Calculated properties

At the PBEsol level, Ti3Ni (space group Pm-3m) (remark: doubtful: the cell and its end members may not have kept one structure) shows an enthalpy of mixing ΔH_mix with respect to pure Fm-3m titanium and Fm-3m nickel of -133.9 meV per atom.